First-principles data

1. PaPtP (P$\bar{6}$m2, no. 187), element: Pt: r2SCAN meta-GGA average screening contribution to the Pt 4f7/2 shift 0.68 eV
2. Pt$_2$AuBi$_2$Te$_2$ (R3m, no. 160), element: Pt: r2SCAN meta-GGA average screening contribution to the Pt 4f7/2 shift 0.62 eV